DFT-r2SCAN gives K₃B₃O₄(OH)₄·2H₂O (Cmc2₁) a bulk elastic modulus of 38 GPa. DFT-r2SCAN predicts that La₅Ni₄ (C2/m) has a bulk elastic modulus of 40 GPa. DFT-r2SCAN predicts that Pt₅In (Cmmm) has a bulk elastic modulus of 234 GPa. DFT-r2SCAN gives WMo (C2/m) a bulk elastic modulus of 296 GPa. DFT-r2SCAN gives Mn₂Ni₄Zn₂C (I4/mmm) a bulk elastic modulus of 165 GPa. DFT-r2SCAN predicts that CsCuC₂ (P4₂/mmc) has a bulk elastic modulus of 30 GPa. DFT-r2SCAN gives IrAg₂Zn₈ (Immm) a bulk elastic modulus of 111 GPa. DFT-r2SCAN predicts that SrPd6Al4 (P-6m2) has a bulk elastic modulus of 127 GPa. DFT-r2SCAN predicts that Sr₂Zn₂SnSi (P6̄m2) has a bulk elastic modulus of 48 GPa. DFT-r2SCAN predicts that CaCu₇O₁₂ (Im3̄) has a bulk elastic modulus of 198 GPa. r2SCAN+U+rVV10 gives (VO)₂F₄·3H₂O (C2/c) a bulk elastic modulus of 39 GPa. DFT-r2SCAN gives Ti₂Fe₂Ni₂GaAl (P4̄m2) a bulk elastic modulus of 166 GPa.